tetragonal Ca4LaAsSe4 [I4/m] | r2SCAN+rVV10 | calculated band gap: 1.1 eV
rhombohedral barium nickel titanium oxide Ba2NiTiO6 [R3m] | HSE06 hybrid DFT | calculated least direct gap: 2.84 eV